Calculated properties

* α-cristobalite SiO2(101) with 4.9 single silanols per nm², band of the bend of OH bonded to Si (mixed with the Si-O stretch of OH bonded to Si; motion of the slab's own bonds; one mode per cell) at the reacting site after the step O-HfBr3* + H → O-HfBr2* + HBr (earlier: HfBr4 binds at O-H and loses Br as HBr), 1.6 nm² cell: r2SCAN+rVV10 (remark: not checked against measurements; the product may have lower forms) infrared band strength per cell for out-of-plane polarisation 18 km/mol